DFT results

formula  system  theory  remark  result
Sn adatom on W(100)  -  DFT (PBEsol)  the same calculation in r2SCAN+rVV10 missed its lab check on barriers  lowest hopping diffusion barrier 1.230 eV; E_d (hopping, second easiest direction) 1.514 eV; E_a (exchange mechanism, adatom with surface atom) 1.706 eV
reaction RuCp2* → Ru(cyclo[CCHCHCHCH])(Cp)* + H* on Al-terminated RuAl(100) precovered with 3.1 CH3CH(CH2)CH3 per nm²  cell cross-section 1.61 nm^2  optB88-vdW//rev-vdW-DF2  the same calculation in rev-vdW-DF2 missed its lab check on clean surfaces' barriers; the saddle has no imaginary mode on a rigid slab  transition-state energy relative to the adsorbed reactant 1.27 eV; E_a,app (from the gas-phase reactant) 0.40 eV; ΔE_TS relative to the clean surface (gas-phase reference for both) 0.04 eV
ferroelectric orthorhombic hafnium oxide  lutetium on the hafnium site, charge +1, spin 1, about C1 symmetry, nucleus: Hf with 7 O at 2.05 to 2.21 Å, 2.16 Å from the atom with the most spin  DD-PBE0 on HSE06 geometries  a lower, rearranged state exists; the electron may be partly the host's own; the isotropic part lacks core polarization  ¹⁷⁷Hf Fermi contact hyperfine interaction -10.3 MHz; ¹⁷⁷Hf anisotropic hyperfine parameter b (A∥ = a + 2b) 0.35 MHz
wurtzite aluminum nitride  defect pair of titanium on the aluminum site and beryllium on the aluminum site, charge -1, spin 1/2, about Cs symmetry, nucleus: N with 1 Be at 1.83 Å, 2 Al at 1.85 Å and 1 Ti at 1.91 Å, 1.91 Å from the atom with the most spin  r²SCAN on HSE06 geometries  -  e²Qq/h (¹⁴N) -1.04 MHz; Voronoi spin population of the atom -0.015 electrons
O diffusion within the Σ5 symmetric tilt grain boundary with (310) boundary plane and [001] tilt axis in fcc Ir  -  DFT (r2SCAN)  this method missed its lab check  diffusion activation energy along [001], including any defect formation 1.42 eV; diffusion activation energy along [1-30], including any defect formation 1.03 eV; activation energy in the easiest direction minus the bulk value -1.84 eV; ΔQ + E_seg for the direction of lowest activation energy, with ΔQ = Q_gb − Q_bulk -3.34 eV
reaction Ru(dmpd)2* → Ru(dmpd)* + dmpd* on Ru(0001) precovered with 5.0 H per nm²  1.59 nm² cell, dmpd: 2,4-dimethylpentadienyl  rev-vdW-DF2  this method missed its lab check on clean surfaces' barriers; the barrier may be far too high, as the path may not begin at the reactant's lowest pose; the search may have missed a lower arrangement of the layer; DFT didn't follow the whole path; the saddle is mainly another motion than the bond's breaking  transition-state energy relative to the adsorbed reactant 0.85 eV
monoclinic gallium oxide  defect pair of iron on the gallium site and aluminum on the gallium site, charge 0, spin 5/2, on the Ga site with 6 O at a mean 2.00 Å and the Ga site with 6 O at a mean 2.00 Å, about C1 symmetry, nucleus: O with 3 Ga at 1.86 to 2.08 Å and 1 Fe at 2.05 Å, 2.05 Å from the atom with the most spin  r²SCAN on HSE06 geometries  -  C_Q(¹⁷O) -2.62 MHz; Voronoi spin population of the atom 0.096 electrons
Al(CH3CH(CH2)CH3)2(CH2CHCH2)/Al-terminated Ni2Al3(10-11)  -  detailed balance with unit sticking on RPBE//rev-vdW-DF2  the same calculation in rev-vdW-DF2 missed its lab check on binding energies; some starts fell apart, so it may be short-lived  log10 of the desorption rate constant in s⁻¹ at 200 °C 11.1; log10 of the desorption rate constant in s⁻¹ at 300 °C 12.6; log10 of the desorption rate constant in s⁻¹ at 400 °C 13.6
isolated Mg atom adsorbed at the B-type ledge of Cu(111) (triangular microfacet geometry)  -  transition-state theory on PBEsol with r²SCAN+rVV10's prefactor  the same calculation in r2SCAN+rVV10 missed its lab check on barriers  jump rate per path over the step edge to the lower terrace at 25 °C 100000 s⁻¹; jump rate per path over the step edge to the lower terrace at 100 °C 3.1e+06 s⁻¹; jump rate per path over the step edge to the lower terrace at 250 °C 1.5e+08 s⁻¹; jump rate per path over the step edge to the lower terrace at 400 °C 1.3e+09 s⁻¹
interstitial O near the interface of amorphous HfO2 on amorphous Al2O3  3.1 Å into the amorphous HfO2 from interface 1, bonded to 2 Hf + 1 O at charge +2, bonded to 3 Hf at charge -2  hybrid DFT (HSE06)  one site in one model; the defect moves or rebonds away from this site  integrated spin density in charge state 0 0.00 μB; shortest bond distance from the O atom, to a neighboring O, charge state 0 1.462 angstrom; IAO-based partial atomic charge on O at total charge 0 -0.44 e
cubic gallium phosphide  defect pair of a phosphorus-site vacancy and tellurium on the phosphorus site, net charge +2 e  DFT (r2SCAN)  such values missed their lab check, which had only other elements; one k-point can split like atoms by about 0.3 eV  Ga 2p binding energy shift relative to defect-free bulk in the initial-state approximation (single atom 4.4 Å from the defect centre) 0.76 eV; initial-state P 2p core-level binding-energy shift relative to the perfect crystal, averaged over 2 atoms 5.0 Å from the defect center 0.41 eV; P 2p binding energy shift relative to defect-free bulk in the initial-state approximation (single atom 5.1 Å from the defect centre) 0.69 eV; P 2p binding energy shift relative to defect-free bulk in the initial-state approximation (single atom 5.5 Å from the defect centre) 0.59 eV
bare C54-TiSi2(001)  N atom (bonded to 2 C and Hf, and to Ti of the surface; one of 2 alike) of intact adsorbed Hf(NEtMe)4, coverage 0.64 per nm²  r²SCAN on r²SCAN+rVV10 geometries  the thin slab distorts; the surface is metastable, as it has a lower form  Bader atomic charge q(N) in the electronic ground state -1.30 e; Bader charge of N with the core hole (hole charge included) -1.21 e; core-hole-induced increase in the adsorbate's Bader electron count (overestimates CT) 0.53; initial-state N 1s CLS range over like atoms (max − min) 0.10 eV